Calculated properties

HSE06//r2SCAN+rVV10 gives the reaction H(surface) + 1/2 Cl2(g) → Cl(surface) + 1/2 H2(g) on diamond(100)-(2×1), with one H on each dimer atom, after replacing 7.9 H per nm² by Cl (1.01 nm² cell) (remark: r2SCAN+rVV10 missed its lab check on metals) a mean ΔE_rxn from zero up to this coverage of 0.06 eV.

r2SCAN+rVV10 gives Hf(NMe2)4 adsorbed on GaN(0001), with three Cl for every four top Ga atoms (coverage 0.95 per nm², intact) (remark: the gap nearly closes, so it's sensitive to the cell and method; the slab has an unscreened polarization field) a net Bader charge of the adsorbate of 0.13 e and a vacuum energy level shift on adsorption of -0.49 eV.

r2SCAN predicts that an O atom (bonded to 2 Ga and 2 Zn; to 2 Ga and 1 Zn without the defect; 1.59 Å from the defect) at an O vacancy (charge +2; the missing O was bonded to 3 Ga; nearest metals Ga at 1.8 Å, Ga at 1.8 Å, Ga at 2.3 Å, Zn at 3.3 Å and Zn at 3.4 Å) in Ga-Zn-O in the amorphous phase (Ga:Zn at. ratio 1:1) (remark: such values missed their lab check; a learned potential made the glass; includes a lasting rearrangement of the glass) has a ¹⁷O quadrupolar coupling constant C_Q of -3.14 MHz and a quadrupole asymmetry parameter η of 0.73.

DD-PBE0 on HSE06 geometries predicts that the Nb_{Zr}–H_{i} complex in monoclinic O2Zr in No. 14 (charge -1, spin 1/2, about C1 symmetry, nucleus: O with 2 Zr at 2.02 to 2.10 Å, 1 Nb at 2.10 Å and 1 H at 2.13 Å, 2.1 Å from the atom with the most spin) has a Fermi contact hyperfine coupling a_iso of ¹⁷O of 2.91 MHz, an anisotropic ¹⁷O hyperfine coupling constant b (A∥ = a + 2b) of -3.70 MHz, a ¹⁷O quadrupole coupling constant of -1.97 MHz and a spin density integrated over the atom's Voronoi cell of 0.033 electrons.

r2SCAN predicts that NiSi2 in No. 225 (fluorite-type structure, in tension along [110], other stresses relaxed) has a strain energy at 1% tensile strain of 0.7 meV per atom, a strain energy at 2.5% tensile strain of 3.9 meV per atom, a strain energy at 5% tensile strain of 14.2 meV per atom, a strain energy at 7.5% tensile strain of 29.8 meV per atom, a strain energy at 10% tensile strain of 51.3 meV per atom and a strain energy at 12.5% tensile strain of 79.1 meV per atom.

DD-PBE0 on HSE06 geometries gives Pb on Hf's site in monoclinic HfO2 in P21/c (charge +1, spin 1/2, about C1 symmetry, nucleus: O with 3 Hf at 2.04 to 2.16 Å, 2.72 Å from the atom with the most spin) a Fermi contact hyperfine coupling a_iso of ¹⁷O of -11.9 MHz, an anisotropic ¹⁷O hyperfine coupling constant b (A∥ = a + 2b) of -13.4 MHz, a ¹⁷O quadrupole coupling constant of -1.58 MHz and a spin density integrated over the atom's Voronoi cell of 0.078 electrons.

RPBE on rescaled r2SCAN geometries predicts that one additional Br atom incorporated in an amorphous TiSi matrix (in one cell, at the highest saddle of the easiest endless path, with nearby atoms Ti 2.43, Si 2.53, Ti 2.64, Si 2.68, Ti 2.79, Ti 2.80, Ti 2.82 Å away, without zero-point energy) (remark: not checked against measurements; for H in metallic glasses such barriers are mostly above the measured ones; a learned potential made the glass) has a permeation activation energy (per atom, referenced to gas-phase Br2) of 3.58 eV.

HSE06 gives the Au_{Si}–Fe_{i} complex in Si (charge 0, spin 3/2, about Cs symmetry, nucleus: Au with 4 Si at 2.33 to 2.47 Å and 1 Fe at 2.56 Å, part of the defect, 2.56 Å from the atom with the most spin) (remark: transition-metal guests' couplings missed their lab check) a ¹⁹⁷Au Fermi contact term a_iso of 5.63 MHz and a b(¹⁹⁷Au) (A∥ = A_iso + 2b) of 2.05 MHz.

PBEsol gives interstitial Si in AlSb in F-43m (charge +2) a d_Si–Al (4 nearest Al) of 2.80 angstrom, a Si–Al bond-stretching force constant (4 nearest Al neighbours) of 1.9 eV/Å², a d_Si–Sb (6 nearest Sb) of 3.08 angstrom and a Si–Sb bond-stretching force constant (6 nearest Sb neighbours) of 0.7 eV/Å².

r2SCAN predicts that the Ir Σ5 (210)[001] symmetric tilt grain boundary (fcc) (pulled along its normal at 0 K with the lateral lattice held, 30-site bicrystal 3.9 Å across at its narrowest with boundaries 13 Å apart) (remark: not checked against measurements; less sure, as a step didn't converge; the boundary gave way in part first, so it may depend much on the loading steps) has an ideal tensile strength change with respect to the single crystal strained the same way in a minimal cell of -33.5 %.

HISS predicts that F on O's site in amorphous In-Ga-Zn oxide (In:Ga:Zn = 2:1:2) (at an O site originally bonded to Ga at 1.90 Å, In at 2.04 Å, In at 2.11 Å) (remark: a learned potential made the glass; not checked against measurements; one site in one model; one of its charges may have a lower form) has a charge-state transition level (+/−) under the CBM of -0.69 eV.

r2SCAN predicts that Ge-doped Σ9 (221)[1-10] symmetric tilt grain boundary in bcc Mo (substituting for Mo 0.8 Å from the boundary plane, one solute atom per 0.89 nm²) (remark: this method missed its lab check) has a solute binding energy relative to a substitutional site in bulk Mo, negative if bound of -0.86 eV.

DD-PBE0 on HSE06 geometries predicts that the N_{O}–N_{O} complex in A-La2O3 (charge +2, spin 1, on the O site with 6 La at a mean 2.73 Å and the O site with 4 La at a mean 2.39 Å, about Cs symmetry, nucleus: La with 6 O at 2.31 to 2.86 Å and 1 N at 2.70 Å, 2.7 Å from the atom with the most spin, mean of 2 alike) has a spin density integrated over the atom's Voronoi cell of 0.034 electrons.

DD-PBE0 on r2SCAN geometries gives rhodium interstitial in amorphous hydrogenated silicon, 10 at.% hydrogen (Fermi level at mid-gap) (remark: not checked against measurements; a learned potential made the glass; no lower charge was tried) an energetically favored charge state of -1 e.

HSE06-D3//r2SCAN+rVV10 predicts that an N adatom on α-cristobalite SiO2(101) bearing 4.9 nm⁻² OCH3 groups (coverage 0.61 per nm²) (remark: not checked against measurements; at best metastable, as a reacted form is lower in r2SCAN+rVV10) has an energy of adsorption, negative when adsorption is favorable of -0.06 eV and an energy of adsorption from half an isolated N2 molecule of 4.85 eV.

r2SCAN with a full core hole gives an O atom (of a hydroxyl; neighbours Ga at 1.88 Å (which has 4 O), In at 2.11 Å (4 O); H at 1.005 Å; 1.0 Å from the defect) at interstitial H (charge +1; as a hydroxyl; nearest metals Ga at 2.4 Å, Ga at 2.5 Å, In at 2.6 Å, Ga at 2.7 Å and In at 3.0 Å) in amorphous In-Ga-Zn oxide (In:Ga:Zn = 1:2:1) (1 eV broadening, energy scale calibrated to ZnO's measured peak) (remark: such values missed their lab check; a learned potential made the glass) a X-ray absorption onset E_onset at the O K edge (0.25 Mb criterion) of 533.56 eV, a centroid energy of the O K-edge absorption spectrum between 528 and 548 eV of 539.77 eV, a location of the 1st of 2 maxima in the O K-edge absorption cross-section of 534.7 eV and an energy of the 2nd of 2 peaks in the O K-edge XANES of 539.3 eV.

r2SCAN predicts that a Zn atom (bonded to 4 O; 3.60 Å from the defect) at an O vacancy holding one H (charge -1; as H on metal; the missing O was bonded to 1 In, 1 Ga and 1 Zn; nearest metals Ga at 1.5 Å, In at 1.8 Å, Zn at 2.3 Å, In at 3.4 Å and Ga at 3.6 Å) in amorphous phase of In-Ga-Zn-O with 1:4:1 cation stoichiometry (remark: such values missed their lab check; a learned potential made the glass; metals trap two of the electrons, and in HSE06 such forms are almost never as stable as charge +1) has a ⁶⁷Zn NQCC (C_Q) of -26.4 MHz and a quadrupole asymmetry parameter η of 0.83.

G0W0@ωB97X-D3(BJ)//ωB97X-D3(BJ) predicts that gaseous Sc(NEtMe)2(OH) (name: bis(ethylmethylamido)(hydroxo)scandium) (remark: not checked against measurements) has a BE of occupied level 7 (levels counted from the highest, degeneracies grouped) of 12.6 eV, a BE of occupied level 8 (levels counted from the highest, degeneracies grouped) of 13.4 eV, a BE of occupied level 9 (levels counted from the highest, degeneracies grouped) of 13.6 eV, a BE of occupied level 10 (levels counted from the highest, degeneracies grouped) of 14.3 eV, a BE of occupied level 11 (levels counted from the highest, degeneracies grouped) of 14.4 eV and a BE of occupied level 12 (levels counted from the highest, degeneracies grouped) of 14.8 eV.

r2SCAN on r2SCAN+rVV10 geometries predicts that reacted NF3 (split into FN (on As and Ga) and 2 × F (on Ga)) on bare, unpassivated (110) GaAs (coverage 0.74 per nm²) (remark: other products may be lower) has a ΔE_vac relative to the adsorbate-free surface of 0.65 eV.

HSE06 predicts that V_{Ti} in tetragonal O3SrTi in No. 140 (net spin 0 μB at charge -2 and 1 μB at charge -3, in a metastable form at charge -2) (remark: one charge is never the lowest (negative U); depends on the cell's size; may include a distortion of the host itself) has a charge-state transition level (2−/3−) referenced to the VBM of 1.53 eV and a charge-state transition level (2−/3−) under the CBM of 1.82 eV.

HSE06 on r2SCAN geometries gives an H atom (neighbours Ga at 1.56 Å (which has 3 O), In at 2.36 Å (5 O), In at 2.39 Å (5 O); nearest O at 2.52 and 2.57 Å) at an O vacancy holding two H (charge +2; as one H on metal and a hydroxyl; the missing O was bonded to 2 In and 2 Ga; nearest metals Ga at 1.8 Å, In at 2.4 Å, Ga at 2.4 Å, In at 2.4 Å and Ga at 3.4 Å) in In-Ga-O in the amorphous phase (In:Ga at. ratio 3:1) (remark: such values missed their lab check, which had only other elements; a learned potential made the glass) a C_Q(²H) of 0.079 MHz and a quadrupole asymmetry parameter η of 0.20.

r2SCAN-D4/SMD//B3LYP-D4 gives the rupture of the Si–N linkage of Si(OH)3–NHSiH3 (a molecular model of silicon nitride) on reaction with the F⁻ ion in water (6 further explicit waters, etchant at 1 mol/L, associative path) (remark: this method missed its lab check; ωB97M-V's Si-N barriers are far below those from measured etch rates) a ΔG‡(25 °C, largest rise from reactants or any earlier minimum) of 36.7 kJ/mol and a log10 of the reaction rate per bond in 1/s from the Eyring equation at 25 °C with 1 M etchant of 6.4.

rev-vdW-DF2 predicts that AlH2 adsorbed on Al/Cu-terminated θ-CuAl2(101) has a net Bader charge of the adsorbate of 0.09 e, a work function change upon adsorption at one adsorbate per 1.41 nm² of 0.07 eV and a highest adsorbate normal-mode frequency (harmonic approximation) of 1846 cm⁻¹.

r2SCAN+rVV10 on rescaled PBEsol geometries gives the Ga solute atom at the (111) surface of Cu in No. 225 (unreconstructed, with the B step (close-packed, with a triangular microfacet), on the vicinal (332) surface with terraces 11.7 Å wide, one Ga per 7.6 Å of step, relative to Ga in place of a top-layer Cu atom in the terrace's middle) (remark: not checked against measurements; sensitive to the k-mesh) a site energy E_site of an impurity substituting for a host Cu atom in the step-edge row of -0.07 eV, a relative energy of the solute on a first-layer Cu lattice site at the base of the step of 0.32 eV, an E_site (solute adatom attached to the step, μ_Cu = E_bulk per atom) of 0.29 eV and a site energy of the solute adsorbed on the terrace, with a bulk reservoir for the extra copper atom of 0.90 eV.